First-principles data

1. water-solvated [Ta(C$_6$H$_{10}$NO$_4$)(OH)$_2$(H$_2$O)] complex, distorted pentagonal bipyramidal, singlet, ligand bound by 2 alcohol O, 1 amine N and 1 carboxyl O; ligand, in any protonation state: bicinate: ωB97M-V/SMD//B3LYP-D4 with no outer waters WBI(Ta–OH₂) 0.31